Sr₂Ga₂Se (R3̄m, no. 166) by r2SCAN+rVV10 => average volume per atom 27.3 Å³/atom
wurtzite AlP (P6₃mc, no. 186) by r2SCAN, static, by perturbation theory => d_powder(ω = 0) 8.13 pm/V, maximum static nonlinear optical coefficient d over all directions for parallel polarisations 15.95 pm/V
Sr₂Pb (Pnma, no. 62) by r2SCAN+rVV10 => m*_DOS,e 0.25 m_0, minimum directional electron effective mass 0.11 m_0, maximum directional electron effective mass 0.34 m_0, energy separation to the next conduction band at the CBM 0.02 eV, DOS effective mass md* for holes 0.61 m_0, smallest principal effective mass of holes 0.10 m_0
ThAs2 (I4/mmm) by r2SCAN+rVV10, from the Fermi surface => mean plasma frequency 4.37 eV
Tm2Cd2Zn15 (R-3m) by r2SCAN, at 300 K with vibrations => equilibrium volume at 300 K (r2SCAN + phonons) 16.21 Å³/atom
YAc₂CoO₆ (R3̄, no. 148) by r2SCAN+U => E_form -3.15 eV atom⁻¹
NaCaP (P4/nmm, no. 129) by DFT-PBEsol => magnetic moment per atom 0.00 μB/atom
AcInN₂ (P6₃/mmc, no. 194) by DFT-r2SCAN => density ρ 9.61 g/cm3, signed distance to the hull of all other phases (positive above) 145 meV atom⁻¹, cohesive energy 4.43 eV atom⁻¹
Ti₂TaRe (F4̄3m, no. 216) by DFT-r2SCAN => highest magnetic moment on any atom 1.15 μ_B, μ_0M_s 0.44 T, Fermi-level spin polarization magnitude 22 %, FM stabilisation energy against the most favourable competing order 31.9 meV per magnetic atom
Hg₅As₂I₄ (Cc, no. 9) by r2SCAN+rVV10, averaged at 300 K => average effective mass of holes 3.36 m_0
CsIn₄As₂ (I4/mmm, no. 139) by r2SCAN, from the Fermi surface => mean plasma frequency 2.39 eV
Cd₂ZnSi₂O₇ (P4̄2₁m, no. 113) by DFT-r2SCAN => calculated VBM–CBM gap 2.44 eV
P₄O₆ (P2₁/m, no. 11) by DFT-HSE06 => calculated VBM–CBM gap 4.82 eV
YPt₂B (P6₂22, no. 180) by DFT-r2SCAN => spectral width of the hyperbolic region 0.00 eV, chroma 5, lightness L* 75, color coordinate a* 1, b* color value (+ yellow, − blue) 5, smallest principal plasma frequency ħω_p 1.29 eV
Ca2MgCd (Fm-3m) by DFT-PBE => average volume per atom 29.6 Å³/atom
Zr₅Co₃Cu (I4mm, no. 107) by DFT-r2SCAN (remark: the magnetic order is undecided) => highest magnetic moment on any atom 1.54 μ_B, μ_0M_s 0.00 T, Fermi-level spin polarization magnitude 0.0 %, FM stabilisation energy against the most favourable competing order -1 meV per magnetic atom
SrIn₄ (I4/mmm, no. 139) by DFT-PBEsol => calculated VBM–CBM gap 0.00 eV
Rh₂InSn₂ (P3̄m1, no. 164) by DFT-r2SCAN => planar-surface αs 48 %, negative of the ratio of the real to the imaginary part of the permittivity at 532 nm 0.00, reflectance at 532 nm 50 %, visible light transmittance of a film 10 nm thick 25 %
LiAl₂ (I4/mmm, no. 139) by DFT-PBE => magnetic moment per atom 0.00 μB/atom
LaPd2Pt (P4/mmm) by DFT-r2SCAN => phonon-limited resistivity at 300 K along the most conductive direction (r2SCAN) 7.39 uOhm cm, resistivity anisotropy ρ_max/ρ_min (r2SCAN) 1.32, Ziman resistivity ρe-ph at T = 77 K (r²SCAN) 1.80 uOhm cm, temperature coefficient of resistivity (TCR) due to electron-phonon scattering at 300 K, calculated with r2SCAN 0.35 % per K, r2SCAN Drude scattering time τ at 300 K 25.5 fs, r2SCAN plasma frequency 4.67 eV
CsMoO₃F (Cm, no. 8) by at 0 K, r2SCAN => max. clamped EO coefficient rij 17.53 pm/V, clamped (n³r)_max 125.0 pm/V, maximum ratio of clamped n³r to the dielectric constant in the field direction 12.72 pm/V
Cu₂SnBr₆ (R3̄, no. 148) by optB86b-vdW => E_form -0.47 eV atom⁻¹
Cs₂ReCl₆ (Fm3̄m, no. 225) by r2SCAN+rVV10 => E_form -1.72 eV atom⁻¹
Cu₃SbSe₄ (I4̄2m, no. 121) by r2SCAN+rVV10 => magnetic moment per atom 0.00 μB/atom
CsSiPTe (P1̄, no. 2) by r2SCAN+rVV10 => magnetic moment per atom 0.00 μB/atom
TlPbAcCl₆ (Imm2, no. 44) by DFT-r2SCAN => high-frequency relative permittivity 3.66
Sr₃O(O₂)₂ (C2/m, no. 12) by DD-r2SCANH with spin-orbit coupling => minimum direct energy gap less the fundamental gap with the dielectric-dependent hybrid DD-r²SCANH 0.04 eV
Sr₃ZnNb₂O₉ (P3̄m1, no. 164) by DFT-r2SCAN => magnetic moment per atom 0.00 μB/atom
TlLu(SO₄)₂ (C2/m, no. 12) by r2SCAN+rVV10 => calculated minimum direct band gap 5.90 eV
LiCuSb2S4 (P21/m) by r2SCAN+rVV10 => magnetic moment per atom 0.00 μB/atom
Pt₂InSb (Pbcm, no. 57) by DFT-r2SCAN => E_form -0.56 eV atom⁻¹
PbHf(BO₃)₂ (R3̄, no. 148) by DFT-r2SCAN => E_form -2.73 eV atom⁻¹